Simulation summary

PET-OMat-S (machine-learned potential) gives MoFePtNi in P4mm a bulk elastic modulus of 220 GPa.
GGA-PBEsol gives Cs5ClBr4 in I4/m a bulk elastic modulus of 13 GPa.
SevenNet-0+D3(BJ) (machine-learned potential) gives PbZr2SnO8 in Cmm2 a bulk elastic modulus of 170 GPa.
GGA-PBE gives ordered Ge1.5Si1.5N4 in Cc a bulk elastic modulus of 188 GPa.